Calculated properties

An O atom (neighbours Ga at 1.92 Å (which has 4 O), Ga at 1.93 Å (4 O), In at 2.14 Å (5 O); 2.51 Å from the defect) at an O vacancy (charge +2; the missing O was bonded to 1 In and 3 Ga; nearest metals Ga at 2.2 Å, In at 2.3 Å, Ga at 2.5 Å, Ga at 2.6 Å and Ga at 3.0 Å) in amorphous InGaZnO_x (In/Ga/Zn molar ratio 1/3/2) (broadened by 1 eV, energy scale aligned to the experimental peak of ZnO) was studied in LAK with a full core hole on r²SCAN geometries (remark: not checked against measurements; a learned potential made the glass), where its O K-edge absorption cross section at the 1st of 4 peaks equals 1.24 Mb, its X-ray absorption cross-section σ at the 2nd of 4 O K-edge peaks equals 0.72 Mb, its O K-edge XANES intensity at the top of peak 3 of 4 (as a cross section) equals 0.40 Mb and its O K-edge NEXAFS peak height (absolute cross section, 4th of 4 peaks) equals 0.40 Mb.

A full inhibitor layer of hexamethyldisilazane (bound by SiMe3(NHSiMe3) → Si2C6H18N* + ½ H2) on clean Ru(0001) (1.57 nm² slab cell, inhibitor loading 1.9 molecules/nm²) was studied in optB88-vdW//r²SCAN+rVV10 (remark: r2SCAN+rVV10 missed its lab check on layers' densities and losses), where its average reaction energy per molecule equals -1.08 eV and its ΔE_rxn for re-adsorbing the most weakly bound molecule equals -1.17 eV.

Li3In2 (R-3m) (r2SCAN structure) was studied in GGA-PBEsol, where its ⟨v_F⟩ equals 9.94 ×10⁵ m/s.

An O atom (bonded to 3 In and 1 Ga; to 2 In and 1 Ga without the defect; 3.36 Å from the defect) at interstitial H (charge -1; as a hydroxyl; nearest metals Zn at 2.4 Å, Zn at 2.5 Å, In at 2.6 Å, In at 2.6 Å and In at 2.7 Å) in amorphous InGaZnO_x (In/Ga/Zn molar ratio 2/1/3) was studied in r²SCAN (remark: such values missed their lab check; a learned potential made the glass; metals trap two of the electrons, and in HSE06 such forms are almost never as stable as charge +1; includes a lasting rearrangement of the glass), where its ¹⁷O quadrupolar coupling constant C_Q equals -1.64 MHz and its electric-field-gradient (EFG) asymmetry η equals 0.10.

Within r²SCAN, the coherent twin boundary with (111) as the twin plane in cubic gold (Au) (Fm-3m) (ε_∥ = −2% (biaxial, in-plane, tension positive)) (remark: not checked against measurements) is found to have a fault energy per unit area of 2.7 mJ/m².

the tellurium–gold neutral-atom pair in isolation (lowest-energy electronic solution found, head-on encounter, energy as E_CM) was studied in scalar-relativistic ωB97M-V (remark: not checked against measurements), where its r_min(E = 1 eV) equals 1.999 Å, its r_min(E = 3 eV) equals 1.914 Å, its r_min(E = 10 eV) equals 1.748 Å, its r_min(E = 30 eV) equals 1.538 Å, its r_min(E = 100 eV) equals 1.276 Å and its r_min(E = 300 eV) equals 1.029 Å.

The reaction Si(nPr)(OMe)3 → Si(nPr)(OMe)2* + OMe* (opening one of the surface's Si-Si bonds; Si(nPr)(OMe)3 = trimethoxy(propyl)silane) on dimerized Si(100)-(2×1) surface saturated with one H atom per dimer atom (supercell area of 1.18 nm²) was studied in ωB97M-V//r²SCAN+rVV10 (remark: r2SCAN+rVV10 missed its lab check on barriers), where its barrier height measured from the adsorbed state equals 1.62 eV and its apparent activation energy relative to the separated reactants equals 1.02 eV.

Within r²SCAN+rVV10, a 6-atom Ru cluster on monolayer MoS2 (lowest form found, unreacted with the surface) (remark: this method missed its lab check; rests on an intact structure that is metastable against reacting with the surface; its magnetic state differs between methods) is found to have a fragmentation energy into adsorbed clusters of 4 and 2 atoms of 2.65 eV.

Within PBE0-D3(BJ)//ωB97X-D3(BJ), the electron-induced heterolytic cleavage ReS3 → ReS2⁺ + S⁻ in the gas phase (remark: not checked against measurements; a ground state's spin is unsure) is found to have a minimum energy thermochemically required for the reaction at 0 K of 11.28 eV.

Within rev-vdW-DF2, an ordered monolayer of the sulfonic acid C18H38O3S (R-SO3H → RSO3* + H*, R = octadecyl, H* on a surface anion) on bare (0001) surface of α-Al2O3 (3.41 × 10¹⁴ molecules/cm², 2 per cell) (remark: this kind of calculation missed its lab check; such changes were mostly too negative) is found to have a WF shift vs. uncoated substrate (flat-band vacuum-level step) of -0.13 eV.

the gas-phase dissociation TeMe(SiH3)⁺ → TeMe + SiH3⁺ was studied in ωB97M-V//ωB97X-D3(BJ) (remark: not checked against measurements), where its energy change on dissociation at 0 K equals 2.58 eV.

Within optB88-vdW//r²SCAN+rVV10, the reaction O-H* + HfCp2Me2 → O-Hf(C5H5)2Me* + CH4 (HfCp2Me2 = bis(cyclopentadienyl)dimethylhafnium) at a full inhibitor layer of aniline (bound by aniline + OH* → C6H6N* + H2O; 4.2 per nm²), less one molecule per cell, on amorphous HfO2 with 6.7 OH per nm² (1.19 nm² cell) (remark: not checked against measurements; a surface atom is drawn up, over an unknown barrier; one patch of a glass that a learned potential made) is found to have a reaction energy from the separated reactants to the adsorbed products of -0.92 eV and a reaction energy between isolated reactants and isolated products of -0.98 eV.

The Zn_Cu + O_i defect complex in cubic copper (Cu) (Fm-3m) (108-site cell, d_pair = 3.16 Å, 3 host neighbors in common, CN(O–Cu) = 6) was studied in RPBE on rescaled r²SCAN geometries (remark: not checked against measurements), where its binding energy (positive for attraction) equals 0.019 eV.

the third intermediate in the aqueous cleavage of the Si-N bond of Si(NH2)F2-NHSiH3 (a cluster model of silicon nitride) by acid hydrolysis with H3O⁺ (3 further explicit waters, etchant at 1 mol/L, associative path; at this point: adduct) was studied in ωB97M-V/SMD//B3LYP-D4, where its Wiberg index of the scissile Si–N bond to the leaving group equals 0.50, its IAO atomic charge at the Si centre equals 1.95 e, its intrinsic atomic orbital (IAO) charge of the departing nitrogen equals -0.95 e and its WBI of the newly formed Si–O bond equals 0.80.

Within B3LYP-D4/C-PCM, the first intermediate in the aqueous cleavage of the Si-N bond of Si(NH2)2F-NHSiH3 (a cluster model of silicon nitride) by acid hydrolysis with H3O⁺ (4 further explicit waters, etchant at 1 mol/L, associative path; at this point: adduct) is found to have a Si–N distance to the leaving group of 1.719 Å, a Si–O bond distance (new bond) of 1.755 Å and an entering group–reaction centre–leaving group bond angle of 117 °.

gaseous Cu2C4H6O4 in the saturated vapor over solid Cu(OAc) (infinite chains, sp. gr. P21/m, primitive cell containing 4 f.u.) was studied in PBE0-D4//rev-vdW-DF2 (remark: the same calculation in rev-vdW-DF2 missed its lab check on differences between like compounds; melting and decomposition are ignored; this method overstates metal-organics' vapor pressures, on average over tenfold; a free molecule has an imaginary mode), where its mol. frac. at temp. where VP is 1 Torr equals 1.